Computed values

Compound & Space group & System & Functional & Remark & Result \\
\hline
t-HfO₂ & - & F dopant on an O site, 12.5% F doping, -3% biaxial strain in the (001) plane & PBEsol & doubtful & total magnetization of the cell 0.201 μB; largest on-site spin moment 0.039 μB \\
enargite Cu₃AsS₄ & - & Co dopant on a Cu site (site 1 of 2), 1-in-12 replacement & r2SCAN+rVV10 & - & total magnetization of the cell 2.095 μB; largest on-site spin moment 2.037 μB \\
In₂GaAlO₆ & P-6m2 & Zn dopant on a Ga site, 1-in-4 replacement & r2SCAN & - & total magnetization of the cell 1 μB; largest on-site spin moment 0.171 μB \\
MoVSTe₃ & P3m1 & neutral Te vacancy (site 2 of 3), 24 atoms/cell & PBE+D3(BJ) & - & total magnetization of the cell 0.001 μB; largest on-site spin moment 0.001 μB \\
HfZr₃O₈ & P-42m & Y dopant on a Zr site (4-fold site), 16.7% Y doping & r2SCAN & - & total magnetization of the cell 1 μB; largest on-site spin moment 0.069 μB \\
CsSr₂AsCl₂ & P-6m2 & neutral As vacancy, 24 atoms/cell & PW91 & doubtful: the moment doesn't fit the electron count, so bands are partly filled on this k-mesh & total magnetization of the cell 0.780 μB; largest on-site spin moment 0.019 μB \\
PbSeO3 & P21/m & Au substituting for Pb, 1 in 6 & LDA & - & total magnetization of the cell 0.991 μB; largest on-site spin moment 0.456 μB \\
MoSTe & - & Bi substituting for Te in a sheet, 1 in 12 & HSE06 & doubtful & total magnetization of the cell 1 μB \\
rhombohedral Ca3SiO5 & R3m & N substituting for O (site 1 of 9), 1 in 15 & optB88-vdW & - & total magnetization of the cell 1.001 μB; largest on-site spin moment 0.425 μB \\
wolframite InNbO₄ & - & Sn dopant on a Nb site, 1-in-4 replacement & PBEsol & - & total magnetization of the cell 1 μB; largest on-site spin moment 0.164 μB \\
In₂MnFeO₆ & P-6m2 & Sn dopant on an In site, 25% Sn doping & HSE06 & not the ground state & total magnetization of the cell 17.43 μB; largest on-site spin moment 3.920 μB \\
Al2O3 & R-3 & Ce substituting for Al (site 2 of 3), 1 in 16 & PBEsol & - & total magnetization of the cell 0.973 μB; largest on-site spin moment 0.898 μB \\